Q: What does optB88-vdW give for a freestanding sheet of Br<sub>4</sub>CuGa (strained +1% along both in-plane axes)?
A: The calculated band-gap energy is 0.41 eV.